First-principles data

NdAsO4 (P6222, hexagonal) by r2SCAN (remark: 4f moments left out) => net magnetic moment 0.00 μB per atom
Ta4VC5 (I4/m, tetragonal) by r2SCAN => net magnetic moment 0.00 μB per atom
BaO2 (Pnma) by r2SCAN => net magnetic moment 0.00 μB per atom
Ca26CuS27 (I4/mmm, tetragonal) by r2SCAN (remark: the magnetic order is undecided) => net magnetic moment 0.02 μB per atom
LaCoNi4 (Cmmm, orthorhombic) by r2SCAN => net magnetic moment 0.54 μB per atom
CeTh2O6 (Immm, orthorhombic) by r2SCAN+rVV10 => net magnetic moment 0.00 μB per atom
RbSnCl3 (Pnma, orthorhombic) by r2SCAN+rVV10 => net magnetic moment 0.00 μB per atom
Sr2Ir (Fm-3m) by PBE => net magnetic moment 0.00 μB per atom
MoN2 (P-6m2, hexagonal) by r2SCAN+rVV10 => net magnetic moment 0.00 μB per atom
HgNi2S2 (I4/mmm) by PBE => net magnetic moment 0.00 μB per atom
SmMg2Si2 (P4/mmm, tetragonal) by r2SCAN (remark: 4f moments left out) => net magnetic moment 0.00 μB per atom
TaO(PO4) (P4/n, tetragonal) by r2SCAN => net magnetic moment 0.00 μB per atom
Sn2GeN4 (Fd-3m, cubic) by r2SCAN+rVV10 => net magnetic moment 0.00 μB per atom
Tl4V2O7 (P-3m1, trigonal) by r2SCAN+rVV10 => net magnetic moment 0.00 μB per atom
CaN (C2/m, monoclinic) by r2SCAN+rVV10 => net magnetic moment 0.00 μB per atom
TmAl3S6 (I422) by r2SCAN (remark: 4f moments left out) => net magnetic moment 0.00 μB per atom
Pm2SnI2 (R-3m, rhombohedral) by r2SCAN+rVV10 (remark: 4f moments left out) => net magnetic moment 0.00 μB per atom
ThRuSi (P4/nmm) by PBE => net magnetic moment 0.04 μB per atom
Ca3Pd13Sb2 (I4/mmm) by r2SCAN => net magnetic moment 0.00 μB per atom
Ca2AsBr (I41/amd, tetragonal) by r2SCAN => net magnetic moment 0.00 μB per atom
PbThF8 (Pc, monoclinic) by r2SCAN+rVV10 => net magnetic moment 0.00 μB per atom
LaTaC2 (C2/m, monoclinic) by r2SCAN => net magnetic moment 0.00 μB per atom
GdN (Fm-3m) by r2SCAN => net magnetic moment 3.50 μB per atom [observed: saturation moment per atom = 3.5 μB]
Ca3Mg4Si4 (Immm, orthorhombic) by PBEsol => net magnetic moment 0.00 μB per atom